r2SCAN+rVV10 predicts that a C atom (in a molecule with no bond to the surface; bonded to 2 H and 2 C; one of 2 alike) of intact adsorbed BuOH on hydroxylated α-Al2O3(0001) surface with 15.3 bridging OH groups per nm² (at a coverage of 0.73/nm²) has a shortest bond length C-H of 1.09 Å, a longest bond length C-H of 1.10 Å, a bond length C-C of 1.52 Å and a height above the adsorbate-free surface's top heavy atom of 3.2 Å.